Compound & Space group & System & Functional & Remark & Result & experiment \\
\hline
YGa3 & Pm-3m & on the lattice of ScGa3 & LDA & - & density of states within about 0.2 eV of the Fermi level 0.378 states/eV per atom & - \\
InBiS2 & P3m1 & - & LDA & - & calculated smallest direct gap 1.532 eV & - \\
In3PAs2 & P3m1, trigonal & +2% uniaxial strain along [0001] & GGA-PBE & without LO-TO splitting & highest zone-center phonon frequency 284 cm⁻¹ & - \\
InGaS3 & R3c, rhombohedral & +1.5% biaxial strain in the (0001) plane & SevenNet-l3i5+D3(BJ) (machine-learned potential) & - & lowest optical phonon at the zone centre (negative if imaginary) 48.03 cm⁻¹ & - \\
MnTe (manganese telluride) & I-4m2, tetragonal & at 3 GPa & RPBE & - & calculated band gap 1.04 eV & MnTe (NiAs type, P63/mmc) at ambient pressure: band gap 1.3 eV (bulk crystal) \\
MgPdGa6 & P4/mmm, tetragonal & - & MACE-MPA-0 (machine-learned potential) & without LO-TO splitting & highest zone-center phonon frequency 233 cm⁻¹ & - \\
SrTaNO2 & Pmc21, orthorhombic & - & GGA-PBEsol & - & transverse speed of sound in a polycrystal 3.429 km/s; elastic Debye temperature 482.1 K & - \\
Sc3CdC & Pm-3m, cubic & - & GGA-PBE & - & Poisson's ratio (Hill average) 0.279; longitudinal speed of sound in a polycrystal 5.883 km/s; transverse speed of sound in a polycrystal 3.256 km/s; elastic Debye temperature 404.1 K & - \\